{"formula": "Pt4AsP6N", "sg": "P1", "xc": "PBEsol", "B0 [GPa]": 183}
{"formula": "SnHg₄Se₂Te₃", "sg": "No. 160", "xc": "PBEsol", "density ρ [g/cm^3]": 9.357, "⟨dNN⟩ [Å]": 2.917, "a-axis length [Å]": 4.184, "unit-cell parameter c [Å]": 51.33, "average Hg-site bond length (6 nearest neighbors) [Å]": 2.946}